Computed values

Hf$_{0.5}$Zr$_{0.5}$O$_{2}$, tetragonal, S.G. P42/nmc, cation sites 12.5% Sc and 12.5% Nb, cell and ions relaxed to zero stress, single Hf$_{12}$Zr$_{12}$Sc$_{4}$Nb$_{4}$O$_{64}$ SQS cell by HSE06 on r2SCAN+rVV10 geometries (remark: the same calculation in r2SCAN+rVV10 missed its lab check) => energy difference from the polar Pca2_1 phase, E − E(Pca2_1) 38.0 meV per formula unit